Within DFT-r2SCAN, Rb3Lu2(AsO4)3 (space group C2/c, monoclinic) is found to have a calculated min. direct gap of 4.63 eV.

Pb2SnBr6 (space group I4/mmm) was studied in DFT-HSE06, where its calculated min. direct gap equals 3.54 eV.

Within DFT-HSE06, PbUO2F4 (space group P-3m1, trigonal) is found to have a calculated min. direct gap of 1.85 eV.

PbHg(SCN)4 (space group I222, orthorhombic) was studied in DFT-HSE06, where its calculated min. direct gap equals 3.30 eV.

SbBO4 (space group I-4, tetragonal) was studied in DFT-HSE06, where its calculated min. direct gap equals 5.19 eV, its density ρ equals 4.04 g/cm3 and its ΔE vs. competing phases equals 109 meV per atom.

LuSF (space group P63/mmc) was studied in DFT-HSE06, where its calculated min. direct gap equals 4.55 eV.

LiCu2VO4 (space group I-4, tetragonal) was studied in DFT-HSE06, where its calculated min. direct gap equals 2.50 eV.

Experiment gives Rh2O3 (III, Pbca) a band gap of 1.2 eV. Within DFT-HSE06, Rh2O3 (space group Pbcn, orthorhombic) is found to have a calculated min. direct gap of 2.54 eV.

Measurements on GeTe (R3m) find a density of 6.14 g/cm³. Measurements on GeTe (amorphous) find an optical gap of 0.5 eV (300 K, photon energy where absorption coefficient is 100 cm-1, optical absorption). GeTe (space group P63mc, hexagonal) was studied in HSE06+D3, where its calculated min. direct gap equals 1.45 eV, its calculated band gap in the presence of spin-orbit coupling equals 0.53 eV, its density ρ equals 4.82 g/cm3 and its ΔE vs. competing phases equals 186 meV per atom.

Within DFT-HSE06, KGe5P7 (space group Pmc21, orthorhombic) is found to have a calculated min. direct gap of 2.24 eV.

Within DFT-HSE06, K3InBr2Cl2 (space group Cmmm) is found to have a calculated min. direct gap of 4.01 eV.

Na3POS3 (space group Cmc21, orthorhombic) was studied in DFT-HSE06, where its calculated min. direct gap equals 4.14 eV.